Task: estimate the DFT-r2SCAN result for TiRuRhMg (F-43m) (on the lattice of TiRuRhIn).
Answer: resistivity at 300 K 13 μΩ cm

Task: estimate the DFT-PBEsol result for ZrVCu (Imma) (remark: doubtful).
Answer: resistivity at 300 K 153 μΩ cm

Q: What does DFT-r2SCAN give for Si₂GeAl (#8)?
A: The resistivity at 300 K is 16 μΩ cm.

Task: estimate the DFT-r2SCAN result for barium zinc silicide (BaZnSi₃) (#119).
Answer: resistivity at 300 K 47 μΩ cm

Task: estimate the DFT-r2SCAN result for CsCl-type RuSi (#221).
Answer: resistivity at 300 K 4 μΩ cm

Task: estimate the DFT-PBEsol result for Ta2Nb2CN (Pm).
Answer: resistivity at 300 K 17 μΩ cm

Q: What does DFT-PBEsol give for cobalt nickel silicide (CoNi₃Si₈) (#221) (under uniaxial strain of -2.25% in the [110] direction)?
A: The resistivity at 300 K is 8 μΩ cm.

Q: What does DFT-PBEsol give for Hf2TiCN2 (I4/mmm)?
A: The resistivity at 300 K is 13 μΩ cm.